Simulation summary

hybrid DFT (HSE06) predicts that a neutral magnesium vacancy defect (v(Mg)) in Au₉Mg₂ [P1̄, no. 2] (supercell size: 33 atoms) has a density of states within about 0.4 eV of the Fermi energy of 0.223 states/eV per atom.